{"compound": "zinc-blende AlAs", "space_group": "F4̄3m, no. 216", "system": "tungsten interstitial (Wᵢ)", "method": "DD-RSH-CAM", "shortest W–Al bond length, q = +3 [Å]": 2.69, "shortest W–Al bond length, q = +2 [Å]": 2.56, "shortest W–Al bond length, q = +1 [Å]": 2.54, "shortest W–Al bond length, q = 0 [Å]": 2.53}
{"compound": "a-In–Ga–Zn–O with cation ratio In:Ga:Zn = 3:2:1", "system": "Zn atom (bonded to 5 O at 1.89 to 2.42 Å), defect-free quenched configuration #1", "method": "r2SCAN with semicore states", "remark": "such values missed their lab check; a learned potential made the glass", "⁶⁷Zn NMR quadrupolar coupling parameter C_Q [MHz]": -24.2}
{"compound": "gas-phase dissociative electron attachment e⁻ + AsH2(OtBu) → AsH2⁻ + OtBu", "method": "B2GP-PLYP-D3(BJ)//ωB97X-D3(BJ)", "remark": "not checked against measurements", "minimum energy thermochemically required for the reaction at 0 K [eV]": 1.72}
{"compound": "non-crystalline InGaZnO₄", "system": "O vacancy holding one H (charge 0; as H on metal; the missing O was bonded to 3 In and 1 Zn; nearest metals In at 2.1 Å, Zn at 2.3 Å, In at 2.5 Å, In at 2.8 Å and Ga at 3.0 Å)", "method": "LAK on r2SCAN geometries", "remark": "not checked against measurements; a learned potential made the glass; this form is never the stable one in HSE06", "rms width of the whole ESR spectrum from In, Ga and H hyperfine coupling [mT]": 707.3, "RMS field spread σB of the whole In, Ga and H EPR hyperfine pattern about its center of gravity (largest single-nucleus contribution excluded) [mT]": 12.4, "spin participation number divided by the number of atoms in the cell (N ≈ 170)": 0.029}
{"compound": "beta-Si₃N₄ (0001) surface, 6.0 NH₂/nm² + 6.0 NH/nm²", "system": "reaction N-H* + ZnEt2 → N-ZnEt* + C2H6 (first ligand exchange), periodic surface cell, 1.50 nm²", "method": "rev-vdW-DF2//r2SCAN+rVV10", "remark": "r2SCAN+rVV10 missed its lab check on barriers", "activation barrier from the adsorbed state [eV]": 1.24, "ETS − E(separated reactants) [eV]": 0.72, "reverse activation energy from the adsorbed products [eV]": 1.78, "overall energy barrier including desorption (largest rise from any state to a later one) [eV]": 1.24}
{"compound": "AlPt", "space_group": "P2₁3, no. 198", "system": "substitutional Pt on the Al sublattice paired with a single Al vacancy", "method": "PBEsol", "remark": "the same calculation in r2SCAN missed its lab check on diffusion in compounds", "effective formation energy at 300 °C and exact stoichiometry [eV]": 3.09}
{"compound": "gas-phase formation of Nb(SiH₃)I₄ and HI from NbI₅ and SiH₄ by silylation", "method": "ωB97X-D3(BJ)", "molar activation entropy from infinitely separated reactants along the singlet reaction path at 1 bar and 298 K [J/(mol K)]": -152.9, "ΔE_ZPE (singlet TS minus separated reactants) [kJ/mol]": 1.0}
{"compound": "Sc:ZrO₂ in the antipolar Pbca phase, 6.25 cation% Sc, with compensating V_O on 1.56% of O sites", "system": "0% biaxial strain relative to the polar phase's (001) plane, lowest-energy orientation for this phase, one Zr₃₀Sc₂O₆₃ SQS cell", "method": "PBEsol", "remark": "not checked against measurements", "energy difference from the polar Pca2_1 film, E − E_film(Pca2_1) [meV per formula unit]": -6.8}
{"compound": "adsorbed Ti cluster of size n = 5 on W(110)", "system": "prior to any reaction with the substrate", "method": "RPBE", "remark": "the same calculation in r2SCAN+rVV10 missed its lab check", "energy of the heaped or upright form less the flat-lying form [eV]": 1.92}
{"compound": "the reaction SiH2Cl2* → SiHCl2* + H* on Si-terminated C54-TiSi2(111) precovered with 10.3 Cl per nm²", "system": "1.36 nm² cell", "method": "r2SCAN+rVV10//rev-vdW-DF2", "remark": "the same calculation in rev-vdW-DF2 missed its lab check on clean surfaces' barriers; the surface itself rearranges; the layer rearranges into a lower form than its reference; an adsorbed state may be short-lived; the layer has a lower arrangement that the search missed; counts from the reactant's rearranged layer; the top may be too high, as its layer is in a higher form than the reactant's; may include a further rebuilding of the surface", "barrier height from the adsorbed reactant to the transition state [eV]": 1.61}
{"compound": "cubic InP", "space_group": "F4̄3m, no. 216", "system": "fluorine-on-phosphorus substitution (FP), charge state +2, off-center F, free-carrier scattering neglected, defect concentration 1×10²⁰ cm⁻³", "method": "r2SCAN + T-matrix and Boltzmann transport", "remark": "this method missed its lab check on dopants that give free carriers; the defect's scattering is probably a little low; rough, as a distortion around the defect is nearly unstable", "average defect scattering rate of 0.5 THz phonons from the force-constant difference alone [ns⁻¹]": 0.73, "average defect scattering rate of 1 THz phonons from the force-constant difference alone [ns⁻¹]": 62, "average defect scattering rate of 1.5 THz phonons from the force-constant difference alone [ns⁻¹]": 91, "average defect scattering rate of 2 THz phonons from the force-constant difference alone [ns⁻¹]": 62, "average defect scattering rate of 3 THz phonons from the force-constant difference alone [ns⁻¹]": 81}
{"compound": "aqueous-phase Si–Br bond breaking induced by the OH⁻ ion in Si(SiH₃)₃–Br (model cluster for halogen-etched silicon)", "system": "reactants plus 3 explicit H2O, etchant conc. 1 M, direct non-adduct route", "method": "B3LYP-D4/C-PCM", "remark": "this method missed its lab check; rough, as its top isn't a saddle", "free energy rise between the two structures that determine the ωB97M-V barrier (25 °C) [kJ/mol]": 46.1}